Formula & System & Theory & Remark & Result \\
\hline
conversion of surface-bound cyclo[CH(O)CHCHCHCHCH] to cyclo[CCHCH(O)CHCHCH] by O adatoms, with OH* as co-product, on Ru(10$\bar{1}$5) & - & optB88-vdW//rev-vdW-DF2 & the same calculation in rev-vdW-DF2 missed its lab check & activation barrier from the separately adsorbed reactants 1.28 eV \\
conversion of adsorbed MoO$_2$I$_2$ and adsorbed hydrogen into adsorbed MoO$_2$I and adsorbed HI on Mo(321) & - & optB88-vdW//rev-vdW-DF2 & the same calculation in rev-vdW-DF2 missed its lab check; only an estimate, as no saddle converged; the top lies below the separated reactants or products & activation barrier from the separately adsorbed reactants 2.10 eV \\
the reaction Ir(acac)* + O* → Ir* + CH3C(O)2CHC(CH3)O* on Ir(111) & acac: acetylacetonate & rev-vdW-DF2 & this method missed its lab check; the saddle is only one stage's, and another may be higher; DFT didn't follow the whole path & activation barrier from the separately adsorbed reactants 1.66 eV \\
reaction Me-amd* + O* → CH3NC(CH3)NCH2* + OH* on Rh(111) & Me-amd: N,N'-dimethylacetamidinate & r²SCAN+rVV10//rev-vdW-DF2 & the same calculation in rev-vdW-DF2 missed its lab check; the slab's lower magnetic state isn't used & activation barrier from the separately adsorbed reactants 1.19 eV \\
reaction Ru(EtCp)2* + H* → Ru(EtCp)* + EtCpH* on Al-terminated RuAl(100) & EtCpH: 1-ethylcyclopentadiene & RPBE//rev-vdW-DF2 & only an estimate, as no saddle converged & activation barrier from the separately adsorbed reactants 2.72 eV \\
step in which adsorbed Al(CH$_3$)$_3$Br and adsorbed TiBr$_3$ react to give adsorbed Al(CH$_3$)$_2$Br and adsorbed Ti(CH$_3$)Br$_3$ on Al-terminated Al$_3$Ti(110) & - & RPBE//rev-vdW-DF2 & the program warned about an electronic state; close to its periodic image, so may depend on the cell's size; the saddle is only one stage's, and another may be higher; DFT didn't follow the whole path & activation barrier from the separately adsorbed reactants 0.43 eV \\
the reaction BH3* + Cl* → BH2* + HCl* on Cu(111) & - & rev-vdW-DF2 & this method missed its lab check & activation barrier from the separately adsorbed reactants 1.64 eV \\
the reaction TiI4* + Si* → TiI3* + SiI* on Si-terminated C54-TiSi2(111) precovered with 8.8 Si per nm² & 1.36 nm² cell & r²SCAN+rVV10//rev-vdW-DF2 & the same calculation in rev-vdW-DF2 missed its lab check on clean surfaces' barriers & activation barrier from the separately adsorbed reactants 0.42 eV; energy of the transition state less that on the clean surface, both relative to the gas 1.21 eV \\
reaction Mo(N(CH3)2)2* + H* → Mo(N(CH3)2)* + HN(CH3)2* on Si-terminated tetragonal MoSi2(112) & - & r²SCAN+rVV10//rev-vdW-DF2 & the same calculation in rev-vdW-DF2 missed its lab check & activation barrier from the separately adsorbed reactants 1.85 eV \\
reaction TiI4* + Al* → TiI3* + AlI* on Al-terminated γ-TiAl(110) & - & r²SCAN+rVV10//rev-vdW-DF2 & the same calculation in rev-vdW-DF2 missed its lab check; the energy of spin polarization is rev-vdW-DF2's; an adsorbed state has a lower form, perhaps behind a barrier; DFT didn't follow the whole path; the slab's lower magnetic state isn't used & activation barrier from the separately adsorbed reactants 0.06 eV \\
the reaction MoO(NH2)Cl3* + H* → MoO(NH2)Cl2* + HCl* on Mo/N-terminated β-Mo2N(001) & - & rev-vdW-DF2 & this method missed its lab check; close to its periodic image, so may depend on the cell's size; probably too high; only an estimate, as no saddle converged & activation barrier from the separately adsorbed reactants 1.35 eV \\
AlH$_3$I + ScI$_2$ → AlH$_2$I + ScHI$_2$ reaction with all species adsorbed on Al/Sc-terminated Al$_3$Sc(111) & - & rev-vdW-DF2 & this method missed its lab check; a pose with a barely broken bond is lower; the barrier may be too low, as DFT didn't follow the whole path; a lower minimum lies just before the saddle; the top lies below the separated reactants or products & activation barrier from the separately adsorbed reactants -0.87 eV \\